Calculated properties

At the DFT-r2SCAN level, monoclinic Ag2Se3Si [P2_1/c, No. 14] shows a G of 13.8 GPa, a tensile modulus of 36.7 GPa, a Poisson's ratio σ of 0.33, a calculated density of 5.46 g/cm^3, a B of 35.7 GPa and a universal elastic anisotropy index of 0.15.

At the DFT-r2SCAN level, orthorhombic LaBO3 (lanthanum borate) [Cmcm, No. 63] shows a G of 75.1 GPa, a tensile modulus of 193 GPa, a Poisson's ratio σ of 0.28, a calculated density of 5.20 g/cm^3, a B of 146 GPa and a universal elastic anisotropy index of 0.12. When LaBO3 (high-temperature monoclinic, P21/m) is measured, the density is 5.06 g/cm³ (directly measured density).

At the DFT-r2SCAN level, tetragonal CoEr2Ga8 [P4/mmm, No. 123] shows a G of 53.3 GPa, a tensile modulus of 133 GPa, a Poisson's ratio σ of 0.25, a calculated density of 8.29 g/cm^3, a B of 88.7 GPa and a universal elastic anisotropy index of 0.07.

At the DFT-r2SCAN level, hexagonal Ga4MgSr [P6/mmm, No. 191] shows a G of 16.3 GPa, a tensile modulus of 44.0 GPa, a Poisson's ratio σ of 0.35, a calculated density of 5.12 g/cm^3, a B of 49.4 GPa and a universal elastic anisotropy index of 6.0.